Computed values

4H-SiC, Sc–Al complex (Sc<sub>Si</sub>–Al<sub>Si</sub>), ground-state structure at each charge state q by HSE06 (remark: not checked against measurements) => lowest eigenvalue of the elastic dipole tensor in charge state -1, with the Fermi level at the VBM (positive for lattice expansion) 15.3 eV, elastic dipole P<sub>mid</sub> (intermediate eigenvalue, positive for outward expansion of the crystal), charge -1, E<sub>F</sub> = VBM 19.9 eV, largest principal value of the elastic dipole tensor in charge state -1 with the Fermi level at the VBM (positive for lattice expansion) 20.6 eV
α-Al<sub>2</sub>O<sub>3</sub>, Zn–Y complex (Zn<sub>Al</sub>–Y<sub>Al</sub>), ground-state structure at each charge state q by HSE06 (remark: the supercell may bias an open shell's anisotropy; not checked against measurements) => lowest eigenvalue of the elastic dipole tensor in charge state +1, with the Fermi level at the VBM (positive for lattice expansion) 27.0 eV, elastic dipole P<sub>mid</sub> (intermediate eigenvalue, positive for outward expansion of the crystal), charge +1, E<sub>F</sub> = VBM 30.7 eV, largest principal value of the elastic dipole tensor in charge state +1 with the Fermi level at the VBM (positive for lattice expansion) 36.3 eV
alpha-quartz SiO<sub>2</sub>, H–Ge complex (H<sub>i</sub>–Ge<sub>Si</sub>), ground-state structure at each charge state q by HSE06 (remark: not checked against measurements) => lowest eigenvalue of the elastic dipole tensor in charge state +1, with the Fermi level at the VBM (positive for lattice expansion) -1.5 eV, elastic dipole P<sub>mid</sub> (intermediate eigenvalue, positive for outward expansion of the crystal), charge +1, E<sub>F</sub> = VBM 0.5 eV, largest principal value of the elastic dipole tensor in charge state +1 with the Fermi level at the VBM (positive for lattice expansion) 1.3 eV
sphalerite (ZnS), Au in an interstitial position, at the lowest point of the migration energy curve by PBEsol (remark: not checked against measurements) => lowest eigenvalue of the elastic dipole tensor in charge state +1, with the Fermi level at the VBM (positive for lattice expansion) 11.9 eV, elastic dipole P<sub>mid</sub> (intermediate eigenvalue, positive for outward expansion of the crystal), charge +1, E<sub>F</sub> = VBM 13.7 eV, largest principal value of the elastic dipole tensor in charge state +1 with the Fermi level at the VBM (positive for lattice expansion) 16.4 eV